Task: estimate the SCAN+rVV10 result for the point defect Pd$_{\mathrm{Mo}}$ in wolframite-type MgMoO$_{4}$ (substituted fraction x = 1/4).
Answer: net spin moment of the cell 2 μB and largest spin moment on one atom 0.663 μB

Q: What does r2SCAN+rVV10 give for the point defect Zr$_{\mathrm{Ta}}$ in rhombohedral Ta$_{2}$W$_{2}$O$_{11}$ (space group R$\bar{3}$m) (substituted fraction x = 1/4)?
A: The net spin moment of the cell is 1 μB and the largest spin moment on one atom is 0.267 μB.

Task: estimate the mBJ result for the point defect Na$_{\mathrm{Mg}}$ in cubic MgTe (space group F$\bar{4}$3m) (substituted fraction x = 1/16) (remark: doubtful).
Answer: net spin moment of the cell 1 μB

Q: What does DFT (LDA) give for Br on the S site (Br_S) (site 1 of 3) in BaCaGeS4 (space group P2_1/m) (1 in 16)?
A: The net spin moment of the cell is 1 μB and the largest spin moment on one atom is 0.231 μB.

Q: What does DFT-r2SCAN give for the point defect Na$_{\mathrm{Mg}}$ (site 1 of 2) in trigonal Mg$_{2}$SiO$_{4}$ (space group P$\bar{3}$m1) (substituted fraction x = 1/12)?
A: The net spin moment of the cell is 1 μB and the largest spin moment on one atom is 0.061 μB.

Q: What does AM05+U give for K on the Sr site (K_Sr) in CoO6Sr2Ta (space group Fm-3m) (1 in 8) (remark: doubtful: the cells may be in different spin or electronic states, so their differences needn't come from the stated change)?
A: The net spin moment of the cell is 17 μB and the largest spin moment on one atom is 3.152 μB.

Task: estimate the DFT-r2SCAN result for the neutral point defect V$_{\mathrm{Ga}}$ (site 6 of 7) in rhombohedral Ga$_{7}$P$_{6}$Sb (space group R3m) (simulation box of 42 atoms) (remark: doubtful).
Answer: net spin moment of the cell 1.001 μB and largest spin moment on one atom 0.129 μB

Task: estimate the DFT-r2SCAN result for Sn substituting for Sb (site 4 of 4) in Ga5Al2Sb7 (space group I-4m2) (7.14% Sn) (remark: doubtful).
Answer: net spin moment of the cell 0.407 μB and largest spin moment on one atom 0.066 μB

Task: estimate the DFT-r2SCAN result for the neutral point defect Cl$_{\mathrm{i}}$ in rhombohedral Tl$_{2}$MnGeCl$_{6}$ (space group R$\bar{3}$) (simulation box of 30 atoms) (remark: not the ground state).
Answer: net spin moment of the cell 14 μB and largest spin moment on one atom 4.431 μB

Q: What does DFT-r2SCAN give for a substitutional K impurity at the Ti site in anatase titanium dioxide (space group I41/amd) (1/10 substitution)?
A: The net spin moment of the cell is 3 μB and the largest spin moment on one atom is 0.749 μB.

Task: estimate the TM result for the point defect In$_{\mathrm{Sn}}$ in tetragonal MgGa$_{2}$SnN$_{4}$ (space group I$\bar{4}$2m) (substituted fraction x = 1/4) (remark: doubtful).
Answer: net spin moment of the cell 0.377 μB and largest spin moment on one atom 0.071 μB

Task: estimate the rVV10 result for the neutral point defect Ga$_{\mathrm{Se}}$ (site 3 of 3) in hexagonal ordered GaSe$_{0.75}$S$_{0.25}$ (space group P$\bar{6}$m2) (simulation box of 48 atoms) (remark: doubtful: the moment doesn't fit the electron count, so bands are partly filled on this k-mesh).
Answer: net spin moment of the cell 0.750 μB and largest spin moment on one atom 0.106 μB

Task: estimate the DFT-r2SCAN result for the point defect Ti$_{\mathrm{Al}}$ in tetragonal ZnAl$_{2}$Se$_{4}$ (space group I4$_{1}$/amd) (substituted fraction x = 1/8).
Answer: net spin moment of the cell 1 μB and largest spin moment on one atom 0.859 μB

Q: What does PBE0 give for P substituting for Se (site 4 of 4) in YSeF (space group P21/m) (1 in 16)?
A: The net spin moment of the cell is 1 μB and the largest spin moment on one atom is 0.562 μB.

Task: estimate the DFT-PBEsol result for the point defect Sb$_{\mathrm{Te}}$ in orthorhombic MgCdSTe (space group Pmm2) (substituted fraction x = 1/8) (remark: doubtful).
Answer: net spin moment of the cell 0.254 μB and largest spin moment on one atom 0.070 μB

Task: estimate the DFT-r2SCAN result for a neutral Hg vacancy in Cd2HgSe3 (space group P21) (24-atom cell) (remark: doubtful: the moment doesn't fit the electron count, so bands are partly filled on this k-mesh).
Answer: net spin moment of the cell 0.562 μB and largest spin moment on one atom 0.108 μB

Q: What does DFT-r2SCAN give for the point defect Ru$_{\mathrm{Sn}}$ in ilmenite-type CaSnO$_{3}$ (substituted fraction x = 1/8)?
A: The net spin moment of the cell is 2 μB.

Task: estimate the DFT-r2SCAN result for the point defect O$_{\mathrm{F}}$ in tetragonal KAgF$_{4}$ (space group I4/mcm) (x_O = 12.5%).
Answer: net spin moment of the cell 1 μB and largest spin moment on one atom 0.870 μB

Measurements on CoFe (Pm-3m) find an ordered moment of 2.9 μB (for Fe).
Q: What does DFT-r2SCAN give for alpha′-CoFe?
A: The net spin moment of the cell is 76.98 μB and the largest spin moment on one atom is 3.096 μB.

Q: What does HSE06+D3(BJ) give for a neutral Ca vacancy in Ca2PbI6 (space group P-31m) (27-atom cell) (remark: doubtful)?
A: The net spin moment of the cell is 0.249 μB and the largest spin moment on one atom is 0.014 μB.

Task: estimate the DFT-r2SCAN result for H substituting for O (4-fold site) in fergusonite YNbO4 (space group C2/c) (1 in 16).
Answer: net spin moment of the cell 1 μB and largest spin moment on one atom 0.624 μB

Q: What does r2SCAN+rVV10 give for Y substituting for Ba in Ba2LaRuO6 (space group P-1) (1 in 6) (remark: not the ground state)?
A: The net spin moment of the cell is 8 μB.

Q: What does LAK give for the neutral point defect V$_{\mathrm{Sb}}$ in a sheet of SbTeCl (simulation box of 36 atoms)?
A: The net spin moment of the cell is 1 μB and the largest spin moment on one atom is 0.202 μB.

Q: What does DFT-r2SCAN give for a neutral O vacancy (site 2 of 6) in SrTaNO2 (space group Pm) (30-atom cell)?
A: The net spin moment of the cell is 0.001 μB and the largest spin moment on one atom is 0.000 μB.